Simulation summary

With r²SCAN + Landauer transport, we obtain for Sn at the Σ5 (310)[001] symmetric tilt boundary in body-centred cubic W (substituting for W, 3.15 solute atoms per nm²) (remark: this method missed its lab check on pure metals' clean boundaries; may not be converged) a specific resistance added to the clean boundary's of 0.67 fΩ m², a specific resistance of 1.81 fΩ m², a mean electron reflection probability of 61.1 % and a Landauer conductance per area of 0.3382 ×10¹⁵ S/m².